Task: estimate the ωB97M-V/SMD//B3LYP-D4 result for the first transition state in the aqueous oxidation of the Si-Si bond of SiH3-SiH3 (a cluster model of silicon) by H2O2 (4 further explicit waters, etchant at 1 mol/L, multistep oxidation; at this point: Si-O forms and 2 H transfers).
Answer: Wiberg bond index (WBI) for the Si-Si bond to the departing group 0.97, IAO charge on the central Si atom 0.34 e and leaving Si atom charge (IAO) 0.48 e

Task: estimate the ωB97M-V/SMD//B3LYP-D4 result for the first transition state in the aqueous cleavage of the Si-Si bond of Si(SiH3)(OH)2-SiH3 (a cluster model of silicon) by HF (4 further explicit waters, etchant at 1 mol/L, associative path; at this point: Si-F forms).
Answer: Wiberg bond index (WBI) for the Si-Si bond to the departing group 0.94, IAO charge on the central Si atom 1.08 e, leaving Si atom charge (IAO) 0.36 e and Wiberg bond index of the forming Si–F bond 0.13

Task: estimate the ωB97M-V/SMD//B3LYP-D4 result for the second intermediate of Si–Si bond scission in SiF3–Si(OH)3 (Si cluster model) by aqueous HF2⁻ (3 further explicit waters, etchant at 1 mol/L, associative path; at this point: adduct).
Answer: Wiberg bond index (WBI) for the Si-Si bond to the departing group 0.76, IAO charge on the central Si atom 1.66 e and leaving Si atom charge (IAO) 1.31 e

Task: estimate the ωB97M-V/SMD//B3LYP-D4 result for the first transition state in the aqueous cleavage of the Si-Si bond of Si(SiH3)F2-SiH3 (a cluster model of silicon) by OH⁻ (4 further explicit waters, etchant at 1 mol/L, associative path; at this point: Si-O forms and 2 H transfers).
Answer: Wiberg bond index (WBI) for the Si-Si bond to the departing group 0.94, IAO charge on the central Si atom 1.15 e, leaving Si atom charge (IAO) 0.35 e and Wiberg bond index of the forming Si–O bond 0.14